polar orthorhombic (Pca21) HfO2 with B on 12.5% of the cation sites and compensating vacancies on 3.12% of the O sites, stress-free, one quasi-random Hf28B4O62 cell; HSE06 on r2SCAN+rVV10 geometries (remark: not checked against measurements); calculated band-gap energy (counting any defect levels): 5.5 eV